Computed values

## underdense amorphous InGaZnO4 of density 4.75 g/cm³, O atom (bonded to 2 In and 2 Zn; 2.65 Å from the defect) at an O vacancy holding two H (charge +2; as one H on metal and a hydroxyl; the missing O was bonded to 2 In, 1 Ga and 1 Zn; nearest metals Zn at 2.0 Å, Ga at 2.1 Å, In at 2.6 Å, In at 2.7 Å and Ga at 3.3 Å)
r²SCAN results
remark: not checked against measurements; a learned potential made the glass; without the cell's charged background, about 0.2 eV higher per unit of positive charge; with the core hole its sign may differ
initial-state O 1s binding-energy shift (relative to its element's mean in the defect-free film): 0.63 eV
initial-state O 1s binding-energy shift (relative to the same atom without the defect): 1.14 eV

## 4H-SiC in P63mc, B on C's site, 4H polytype, quasi-cubic (k) C site, charge -1, no free-carrier scattering, averaged over directions
r2SCAN + T-matrix and Boltzmann transport results
remark: this method missed its lab check on dopants that give free carriers; the defect's scattering is probably a little low; the change in the bonds probably reaches beyond the atoms calculated
lattice thermal conductivity at 300 K (1e17 defects/cm³): 429 W/(m K)
lattice thermal conductivity at 300 K (1e18 defects/cm³): 428 W/(m K)
lattice thermal conductivity at 300 K (1e19 defects/cm³): 425 W/(m K)
lattice thermal conductivity at 300 K (1e20 defects/cm³): 398 W/(m K)
lattice thermal conductivity at 300 K (1e21 defects/cm³): 291 W/(m K)